Computed values

According to RPBE//rev-vdW-DF2, RuOF4* → RuOF3* + F* on Ru(0001) already carrying 7.9 × 10¹⁴ CO/cm² (1.02 nm² cell) has a reaction barrier measured from the adsorbed reactant of 0.37 eV, a transition-state energy referenced to the vapour-phase reactant of -0.72 eV and a ΔE_a,app (covered − clean), with gas-phase reference states of 2.13 eV.